r2SCAN predicts that BaPt4Al6 [P-6m2] has a mean Bader effective charge Q_B of Ba of 1.22 e, a mean Bader effective charge Q_B of Pt of -3.07 e and a mean Bader effective charge Q_B of Al of 1.84 e.
r2SCAN predicts that MnCo2CuN [P4/mmm] has an imaginary part of the dielectric constant due to interband transitions at 3 eV of 12 and an imaginary part of the dielectric constant due to interband transitions at 5 eV of 7.9.